Computed values

amorphous SiO₂ (4.1 OH/nm²), etch step (*O)3Si(OH) + HF(g) + HF(g) → (*O)2SiF(OH) + *OH + HF(g) (HF breaking the Si-O back bond, with a second HF as the proton's relay), at a site where one Si atom starts bonded to O at 1.59, O at 1.61, O at 1.64, O at 1.65 Å, 1.45 nm² cell by ωB97M-V//r2SCAN+rVV10 with a CCSD(T) cluster correction (remark: not checked against measurements; one patch of a glass that a learned potential made; one site of one small amorphous model; the surface is metastable, as it has a lower form) -> E_ads of both molecules together before reaction (negative if bound) -1.24 eV
CO adsorbed on Cl-terminated Ge(111), with one Cl on each top Ge atom, coverage 0.80 per nm², intact by r2SCAN+rVV10 -> surface distortion energy 0.00 eV, deformation energy of the adsorbate 0.00 eV, interaction energy between the deformed adsorbate and the deformed surface -0.09 eV, dispersion component of the adsorption energy from the nonlocal correlation functional -0.06 eV, change in vibrational zero-point energy (ZPE) due to adsorption 0.01 eV, maximum harmonic frequency of the adsorbate 2192 1/cm
vacancy-compensated Sc-doped Pca2₁ HfO₂, Sc on 6.25% of cation sites and vacancies on 1.56% of O sites, clamped to the polar phase's (001) plane at +1% biaxial strain, in its own lowest orientation, one quasi-random Hf30Sc2O63 cell by DFT (LDA) (remark: not checked against measurements) -> energy relative to the polar orthorhombic Pca2_1 film -5.4 meV per formula unit
elementary step (CH₃)₂NNH₂* → CH₃N(CH₂)NH₂* + H* on the Ir(111) surface precovered by 2.5 Me-amd nm⁻², 1.61 nm² cell, Me-amd: N,N'-dimethylacetamidinate by RPBE//rev-vdW-DF2 (remark: the reactant is unbound in this method, so this means little) -> transition-state energy relative to the adsorbed reactant 0.96 eV
amorphous InGaZnO₄ quenched at 3 K/ps, Ga atom (bonded to 4 O; 3.40 Å from the defect) at an O vacancy holding one H (charge -1; as H on metal; the missing O was bonded to 1 In, 1 Ga and 2 Zn; nearest metals Zn at 1.3 Å, Ga at 1.9 Å, Zn at 1.9 Å, In at 2.6 Å and Ga at 3.2 Å) by HSE06 on r2SCAN geometries (remark: such values missed their lab check; a learned potential made the glass; it may ionize in a larger cell; metals trap two of the electrons, and in HSE06 such forms are almost never as stable as charge +1) -> quadrupole interaction constant C_Q of the ⁷¹Ga nucleus 11.1 MHz
cubic Ta (Im-3m), bromine atoms randomly occupying tantalum lattice sites, 6.0 per 100 lattice sites by DFT-PBEsol -> minimum interatomic distance r_min for Br-Br pairs 3.21 Å, closest Br···Ta contact 2.57 Å, minimum interatomic distance r_min for Ta-Ta pairs 2.65 Å
free-standing 4-cation-layer (0001) slab of hexagonal P-3m1 La₂O₃, indexed on a 3.9 × 3.9 × 6.1 Å cell, 2×2 cell, with 5 HF taken up on each face per 53 Å² cell by r2SCAN+rVV10 (remark: not checked against measurements; the film left that phase as it relaxed, and what it became depends on the search; the phase may yet survive in DFT) -> mean metal–ligand bond distance ⟨d⟩ in metal layer 1 numbered from the surface and averaged over the two faces 2.492 Å, mean metal–ligand bond distance ⟨d⟩ in metal layer 2 numbered from the surface and averaged over the two faces 2.442 Å
C₂H₄ on the θ-CuAl₂(101) surface terminated by Al and Cu by optB88-vdW//rev-vdW-DF2 (remark: the same calculation in rev-vdW-DF2 missed its lab check) -> adsorption energy E_ads (negative = bound) -0.55 eV, formation energy referenced to gas-phase CH₄ and H₂ 1.76 eV
halite-type ZnS with cadmium replacing 50% of the host cations, stress-free, one quasi-random Zn24Cd24S48 cell by r2SCAN+rVV10 (remark: not checked against measurements) -> lattice parameter a 5.347 Å
beta-Si3N4 (P63/m), C on Si's site next to Ti on Si's site, charge -3, spin 1/2, about C1 symmetry, nucleus: N with 2 Si at 1.67 Å and 1 Ti at 2.04 Å, 2.04 Å from the atom with the most spin by hybrid DFT (HSE06) -> ¹⁴N isotropic hyperfine coupling constant -4.46 MHz, dipolar hyperfine coupling T of ¹⁴N (A∥ = A_iso + 2T) -0.53 MHz, e²Qq/h (¹⁴N) 1.21 MHz, EFG asymmetry parameter η 0.65, net spin within the atom's Voronoi cell 0.014 electrons, site-projected net spin of s character (PAW sphere) -0.002 electrons
wurtzite AlN with In on 12.5% of the cation sites and Y on 12.5% of the cation sites, stress-free, one quasi-random Al36In6Y6N48 cell, lowest unconstrained path found for polarization reversal in 48 formula units by HSE06 on r2SCAN+rVV10 geometries (remark: not checked against measurements) -> activation barrier for ferroelectric switching 71.5 meV per formula unit
N(CH₃)₂-elimination step of adsorbed Mo((CH₃)₃CN)2(N(CH₃)₂)2 on Mo(110) at an Al areal density of 14.3 nm⁻², yielding Mo((CH₃)₃CN)2(N(CH₃)₂)* and N(CH₃)₂*, 1.75 nm² cell by RPBE//rev-vdW-DF2 -> transition-state level on the energy profile, with the gas-phase reactant as zero 1.21 eV, ΔΔE_TS (covered − clean, each vs. gas phase) 1.00 eV